formula  symmetry  theory  total magnetic moment per atom [μB/atom]
AuNiMn2Sb2  R3m  r2SCAN  1.50